{"compound": "tetragonal RbGaCuN2", "space_group": "P-4m2", "system": "+3% [001] uniaxial strain", "method": "LDA", "remark": "doubtful", "mean transverse strain [%]": -0.788}
{"compound": "monoclinic Sc2Ti2O7", "space_group": "C2/m", "system": "-0.75% [100] uniaxial strain", "method": "PBEsol", "energy relative to the unstrained cell [meV/atom]": 0.437, "uniaxial stress, positive in tension [GPa]": -1.357}
{"compound": "cubic Pb2HfTiO6", "space_group": "Fm-3m", "system": "+2.4% [110] uniaxial strain", "method": "LDA+U", "calculated smallest direct gap [eV]": 2.306}
{"compound": "tetragonal TiVO4", "space_group": "I-4m2", "method": "LDA", "density of states within about 0.2 eV of the Fermi level [states/eV per atom]": 0.541, "spin polarisation near the Fermi level [%]": 91.15, "largest spin moment on one atom [μB]": 1.013}
{"compound": "trigonal Sn2SSe3", "space_group": "P-3m1", "system": "P = 0.5 GPa", "method": "r²SCAN+D3(BJ)", "volume [Å³ per atom]": 25}
{"compound": "Sc2InAl3Cd3O12", "space_group": "Cm", "system": "on the lattice of Sc2InAl3Mg3O12", "method": "LDA", "electron effective mass [electron masses]": 0.44}
{"compound": "tetragonal ScAlN2", "space_group": "P4/mmm", "method": "PW91", "formation energy [eV per atom]": -1.4}
{"compound": "trigonal Zr3W3Al2C4", "space_group": "P-3m1", "method": "PBE", "lowest optical phonon at the zone centre (negative if imaginary) [cm⁻¹]": 51.78}